Computed values

| formula | system | theory | remark | ⁷¹Ga quadrupole coupling C_Q (eQV_zz/h) [MHz] | electric-field-gradient (EFG) asymmetry η |
|---|---|---|---|---|---|
| InGaZnO₄ (amorphous, low density, 5.24 g/cm³) | Ga atom (bonded to 4 O; 3.98 Å from the defect) at interstitial H (charge +1; as a hydroxyl; nearest metals Ga at 2.4 Å, Ga at 2.5 Å, Zn at 2.9 Å, Zn at 3.1 Å and Ga at 3.2 Å) | r2SCAN | such values missed their lab check; a learned potential made the glass | -34.0 | 0.19 |